First-principles data

formula  symmetry  case  functional  remark  formation energy from the elements [eV/atom]
C14H4Te12  P21  -  PET-OMat-S+D3(BJ) (machine-learned potential)  -  0.66
Au2GaPb2  Cmc21  -  hybrid DFT (HSE06)  -  -0.06
NaMgBiI6  P312  -  DFT-LDA  doubtful: it includes the strain energy of another functional's geometry  -1.16
Hf3V2Se9Te  P3m1  -  rVV10  -  -0.96
Pb2Se3  R-3m  -  DFT-LDA  -  -0.27
U2NBiSe2  P-4m2  -  DFT (PBEsol)  -  -0.28
Al4P2AsSb  P3m1  -  DFT (r2SCAN)  -  -0.53
Cd4ZnHgSe6  P1  -  DFT (PBEsol)  -  -0.51
IrCo3Ni4Ge4  P3m1  -  DFT (PBEsol)  -  -0.22
cadmium hafnate  R32  ordered R3 structure with 12% unlike-atom pairs  DFT-LDA  doubtful: it includes the strain energy of another functional's geometry  -2.69
FePd3Ag  Cmcm  -  MACE-MPA-0 (machine-learned potential)  -  -0.01
Sn8Si7C  R3m  -  DFT (r2SCAN)  -  0.32
CuZnO2  Pmmn  -  DFT (PBEsol)  -  -0.89
chloroaniline  P21/m  -  vdW-DF2  doubtful: it includes the strain energy of another functional's geometry  -0.17
orthorhombic barium vanadium trisulfide  -  -  DFT (r2SCAN)  doubtful: it includes the strain energy of another functional's geometry  -1.63
Hg2MgSeTe2  P3m1  -  DFT (PBEsol)  -  -0.46
ordered GeSe0.75Te0.25  Pm  -  MACE-MPA-0 (machine-learned potential)  doubtful: it includes the strain energy of another functional's geometry  -0.18
ordered Ga0.5Al0.5P0.625As0.375  P3m1  -  PET-OMat-S (machine-learned potential)  -  -0.46
Ba2HfSTe2Se  Immm  -  MS-PBEl  -  -1.72
ScFeC2  Amm2  -  hybrid DFT (HSE06)  doubtful: it includes the strain energy of another functional's geometry  -0.13
Mn3Cu2IrSi6  C2/m  -  r2SCAN-L  -  0.01
HfCrAl6  P4/mmm  -  MACE-MPA-0 (machine-learned potential)  -  -0.25
Pt5Au3  R-3m  -  hybrid DFT (HSE06)  doubtful: it includes the strain energy of another functional's geometry  0.02
C18H10Cl2P2  P21/c  -  rVV10  -  -0.05